DFT results

NaLi5H4At2 (C222) by HSE06 hybrid DFT → computed band gap 3.86 eV